Simulation summary

BaLaAgSeS2 (Cmcm) by r2SCAN and r2SCAN+rVV10 => highest polar longitudinal optical phonon frequency 263 cm-1
Sr3Mn2TiO9 (strontium manganese titanium oxide) (P-3m1) by r2SCAN+U and HSE06 => highest polar longitudinal optical phonon frequency 801 cm-1
InNbO4 (indium orthoniobate) (Pnc2) by DFT (r2SCAN) => highest polar longitudinal optical phonon frequency 809 cm-1
Ba3Al10TiO20 (barium aluminum titanium oxide) (C2/m) by DFT (r2SCAN) => highest polar longitudinal optical phonon frequency 986 cm-1
GdBiO3 (gadolinium bismuth oxide) (Cm) by r2SCAN and HSE06 => highest polar longitudinal optical phonon frequency 632 cm-1
AgBi2SbO6 (R3) by DFT (r2SCAN) => highest polar longitudinal optical phonon frequency 625 cm-1
half-Heusler LiCdAs by DFT (r2SCAN) => highest polar longitudinal optical phonon frequency 294 cm-1
Bi2ZnF8 (C2/m) by DFT (r2SCAN) => highest polar longitudinal optical phonon frequency 576 cm-1
TiO(IO3)2 (Cmc21) by r2SCAN and r2SCAN+rVV10 => highest polar longitudinal optical phonon frequency 883 cm-1
Ag(NH3)Br (P21/m) by r2SCAN and r2SCAN+rVV10 => highest polar longitudinal optical phonon frequency 3503 cm-1
Gd3(BO3)2F3 (C2/c) by r2SCAN and HSE06 => highest polar longitudinal optical phonon frequency 1402 cm-1
Ba2(CN2)F2 (P-3m1) by DFT (r2SCAN) => highest polar longitudinal optical phonon frequency 2149 cm-1